Calculated properties

Q: What does r2SCAN+rVV10 give for tetragonal Cu<sub>2</sub>MgGeTe<sub>4</sub> (space group I-42m)?
A: The bulk modulus is 53 GPa.

Task: estimate the DFT-r2SCAN result for monoclinic calcium metasilicate (space group P2<sub>1</sub>/m).
Answer: density 3.10 g/cm³, energy above competing phases 114 meV/atom and cohesive energy 6.22 eV/atom
Experiment gives CaSiO3 (wollastonite-Tc, P-1) a density of 2.916 g/cm³ (calculated from X-ray cell).

Task: estimate the DFT-HSE06 result for triclinic Bi<sub>2</sub>Sb<sub>2</sub>TeSe<sub>5</sub> (space group P-1).
Answer: calculated least direct gap 0.71 eV

Task: estimate the DFT-r2SCAN result for the (321) surface of Fe4Rh3Pd (space group Im-3m).
Answer: surface energy 2.13 J/m²

Q: What does DFT-r2SCAN give for cubic CaCu<sub>3</sub>O<sub>4</sub> (space group Pm-3n)?
A: The largest atomic moment is 0.52 μB, the magnetisation is 0.00 T and the lead of parallel spins over the best other order is -52 meV per magnetic atom.

Q: What does r2SCAN+rVV10 give for orthorhombic Ni<sub>3</sub>BiS (space group Pmma)?
A: The density is 9.44 g/cm³, the cohesive energy is 4.19 eV/atom and the states at Fermi level is 0.503 per eV per atom.

Q: What does DFT-HSE06 give for Tl2SnCl6 (space group Fm-3m)?
A: The calculated band gap is 3.65 eV.

Q: What does DFT-r2SCAN give for tetragonal YZn<sub>2</sub>MoO<sub>6</sub> (space group I4<sub>1</sub>/acd)?
A: The calculated band gap is 0.60 eV.

Task: estimate the r2SCAN+U result for NaCu3O4 (space group Pm-3n).
Answer: formation energy -0.91 eV per atom

Task: estimate the spin-polarised G0W0 from HSE06 (with r2SCAN+U's spin-orbit coupling added) result for NiSnO3 (space group R-3) (start: HSE06).
Answer: band gap by G0W0 from HSE06 with spin-orbit coupling 4.08 eV, splitting of the conduction edge between the spins by G0W0 from HSE06 with spin-orbit coupling 0.00 eV and margin from the conduction edge up to the lowest empty d level by G0W0 from HSE06 with spin-orbit coupling 2.29 eV

Q: What does r2SCAN+D4 give for I-Cu2WS4 (space group I-42m)?
A: The density is 4.91 g/cm³ and the energy above competing phases is 29 meV/atom.

Task: estimate the r2SCAN+rVV10 result for tetragonal CdAl<sub>2</sub>SnAs<sub>4</sub> (space group I-42m).
Answer: net magnetic moment 0.00 μB per atom

Task: estimate the r2SCAN+rVV10 result for cubic BaHg<sub>3</sub>Sc<sub>2</sub>Os<sub>2</sub>O<sub>12</sub> (space group Pn-3).
Answer: gain of a non-collinear order over the lowest collinear one 5.4 meV per magnetic atom, gain of a non-collinear order with the crystal held 5.7 meV per magnetic atom, gain of a non-coplanar order over the lowest flat or collinear one 0.0 meV per magnetic atom, gain of the lowest order found, collinear or not, over the try's own 11.5 meV per magnetic atom, angle between the nearest spins that lie on no one line 90 ° and net moment per magnetic atom with spins free to turn 0.00 μB

Q: What does DFT-r2SCAN give for a (110)-oriented orthorhombic Sc<sub>2</sub>BC<sub>2</sub>F surface (space group Pnma)?
A: The surface energy is 1.28 J/m².

Task: estimate the r2SCAN+rVV10 result for monoclinic Ru<sub>2</sub>Ag<sub>3</sub>As<sub>5</sub> (space group Pm).
Answer: density 8.67 g/cm³, energy above competing phases 58 meV/atom, cohesive energy 4.04 eV/atom and states at Fermi level 0.17 per eV per atom

Task: estimate the DFT-r2SCAN result for Rb3K(BF4)4 (space group Pm).
Answer: volume 14.7 Å³ per atom